DFT results

When IrRhNiHf (Pmmm) is calculated with r²SCAN, the electrons per atom (filled shells, Hf 5d) is 3.0, the band centre from the Fermi level (filled shells, Hf 5d) is -3.17 eV, the electrons per atom (filled shells, Ni 3d) is 8.8, the band centre from the Fermi level (filled shells, Ni 3d) is -1.83 eV, the electrons per atom (filled shells, Rh 4d) is 8.3 and the band centre from the Fermi level (filled shells, Rh 4d) is -2.80 eV.

When PbNaB₅O₉ (P2₁/c) is calculated with r²SCAN, the electrons per atom (filled shells, O 2p) is 4.9 and the band centre from the valence band top (filled shells, O 2p) is -3.14 eV.

When Sn₂ZnO₅ (Cmcm) is calculated with r²SCAN, the electrons per atom (filled shells, Zn 3d) is 10, the band centre from the valence band top (filled shells, Zn 3d) is -4.30 eV, the electrons per atom (filled shells, Sn 5s) is 0.6, the band centre from the valence band top (filled shells, Sn 5s) is -6.80 eV, the electrons per atom (filled shells, Sn 5p) is 0.9 and the band centre from the valence band top (filled shells, Sn 5p) is -4.14 eV.

We ran r²SCAN on Al₆Ga₁₂Mo (R3̄) and found that its electrons per atom (filled shells, Mo 4d) is 5.7, its band centre from the Fermi level (filled shells, Mo 4d) is -2.54 eV, its electrons per atom (filled shells, Ga 4s) is 1.1, its band centre from the Fermi level (filled shells, Ga 4s) is -6.18 eV, its electrons per atom (filled shells, Ga 4p) is 2.0 and its band centre from the Fermi level (filled shells, Ga 4p) is -4.00 eV.

We ran r²SCAN+U on GaFeKF₆ (C2/c) and found that its electrons per atom (filled shells, K 3p) is 6.0, its band centre from the valence band top (filled shells, K 3p) is -12.41 eV, its electrons per atom (filled shells, Fe 3d) is 6.1, its band centre from the valence band top (filled shells, Fe 3d) is -3.29 eV, its electrons per atom (filled shells, Ga 4s) is 0.4 and its band centre from the valence band top (filled shells, Ga 4s) is -8.24 eV.

When K2Ca4USi4O16 (P-1) is calculated with r²SCAN, the electrons per atom (filled shells, Si 3p) is 0.9, the band centre from the valence band top (filled shells, Si 3p) is -3.76 eV, the electrons per atom (filled shells, O 2p) is 5.1 and the band centre from the valence band top (filled shells, O 2p) is -2.24 eV.

We ran r²SCAN+U on MgCo₄P₈O₂₈ (P1) and found that its electrons per atom (filled shells, Co 3d) is 6.7, its band centre from the valence band top (filled shells, Co 3d) is -4.76 eV, its electrons per atom (filled shells, P 3p) is 1.1, its band centre from the valence band top (filled shells, P 3p) is -5.41 eV, its electrons per atom (filled shells, O 2p) is 5.0 and its band centre from the valence band top (filled shells, O 2p) is -3.05 eV.

When C₆H₈O₆ (P2₁) is calculated with r²SCAN+rVV10, the electrons per atom (filled shells, C 2p) is 2.3, the band centre from the valence band top (filled shells, C 2p) is -5.32 eV, the electrons per atom (filled shells, H 1s) is 0.6, the band centre from the valence band top (filled shells, H 1s) is -5.40 eV, the electrons per atom (filled shells, O 2p) is 4.6 and the band centre from the valence band top (filled shells, O 2p) is -3.55 eV.